First-principles data

Sn₃SiGe₄ (Amm2) (+1.6% [001] uniaxial strain, lateral dimensions fixed) was studied in DFT-PBE, where its electronic DOS in a window of about ±0.2 eV centered on the Fermi energy equals 0.100 states/eV per atom, its energy difference ΔE with respect to the unstrained lattice equals 1.766 meV per atom and its axial stress under uniaxial loading (tensile positive) equals 1.254 GPa.
Within DFT-PBEsol, NiAs-type TiAs (P63/mmc) (+1.6% biaxial strain in the (0001) plane) is found to have an electronic DOS in a window of about ±0.2 eV centered on the Fermi energy of 0.781 states/eV per atom, a Fermi-surface average of vF of 3.004 10⁵ m/s, an energy difference ΔE with respect to the unstrained lattice of 3.232 meV per atom and a mean in-plane stress (negative in compression) of 2.378 GPa.
Within TPSS, WMoCo₆ (P6̄m2) is found to have an electronic DOS in a window of about ±0.2 eV centered on the Fermi energy of 0.649 states/eV per atom, a spin polarisation in the vicinity of the Fermi level of -15.96 % and a highest spin moment of any atom of 0.408 μ_B.
Sr₂VNbO₆ (P4/mmm) was studied in PBE+U, where its electronic DOS in a window of about ±0.2 eV centered on the Fermi energy equals 0.107 states/eV per atom, its spin polarisation in the vicinity of the Fermi level equals 94.07 % and its highest spin moment of any atom equals 1.770 μ_B.
Within DFT-PBEsol, TaNbP2 (P3m1) (remark: doubtful) is found to have an electronic DOS in a window of about ±0.2 eV centered on the Fermi energy of 0.410 states/eV per atom.
Within DFT-PBE, PtPdSi₂ (Pmc2₁) (+3% biaxial strain in (001), no Poisson relaxation) is found to have an electronic DOS in a window of about ±0.2 eV centered on the Fermi energy of 0.268 states/eV per atom.
Within DFT-PBE, MoReS2Se2 (P-6m2) is found to have an electronic DOS in a window of about ±0.2 eV centered on the Fermi energy of 0.430 states/eV per atom, a spin polarisation in the vicinity of the Fermi level of 18.41 % and a highest spin moment of any atom of 0.453 μ_B.
TaW₇ (P2/m) was studied in DFT-r2SCAN, where its electronic DOS in a window of about ±0.2 eV centered on the Fermi energy equals 0.361 states/eV per atom.
Within vdW-DF-cx, SnGe₆Pb (P3m1) (+0.75% isotropic strain within the (0001) plane) is found to have an electronic DOS in a window of about ±0.2 eV centered on the Fermi energy of 0.090 states/eV per atom.
Within DFT-PBE, MnVP2 (P-3m1) is found to have an electronic DOS in a window of about ±0.2 eV centered on the Fermi energy of 0.729 states/eV per atom, a Fermi-surface average of vF of 2.522 10⁵ m/s, a spin polarisation in the vicinity of the Fermi level of -5.19 % and a highest spin moment of any atom of 1.814 μ_B.
Within DFT-PBEsol, TiMo₃N₄ (P2/m) (-2.4% isotropic strain within the (100) plane) is found to have an electronic DOS in a window of about ±0.2 eV centered on the Fermi energy of 0.413 states/eV per atom, an energy difference ΔE with respect to the unstrained lattice of 27.80 meV per atom and a mean in-plane stress (negative in compression) of -19.29 GPa.
Within DFT-PBE, bcc chromium is found to have an electronic DOS in a window of about ±0.2 eV centered on the Fermi energy of 0.679 states/eV per atom and a Fermi-surface average of vF of 5.408 10⁵ m/s.
FePtNi₆ (Pmm2) (-1.5% biaxial strain in (001), no Poisson relaxation) was studied in TPSS, where its electronic DOS in a window of about ±0.2 eV centered on the Fermi energy equals 1.213 states/eV per atom, its spin polarisation in the vicinity of the Fermi level equals -71.25 % and its highest spin moment of any atom equals 2.936 μ_B.
Ta2NbSi6 (C222) (+1.6% biaxial strain in the (100) plane) was studied in optB86b-vdW, where its electronic DOS in a window of about ±0.2 eV centered on the Fermi energy equals 0.395 states/eV per atom.
A sheet of MoReSe4 (on the lattice of MoReS4) was studied in DFT-r2SCAN, where its electronic DOS in a window of about ±0.2 eV centered on the Fermi energy equals 0.377 states/eV per atom.
Ni₃Sn₄ (C2/m) (+0.5% isotropic strain within the (001) plane) was studied in DFT-PBEsol, where its electronic DOS in a window of about ±0.2 eV centered on the Fermi energy equals 0.414 states/eV per atom, its energy difference ΔE with respect to the unstrained lattice equals 0.490 meV per atom and its mean in-plane stress (negative in compression) equals 0.924 GPa.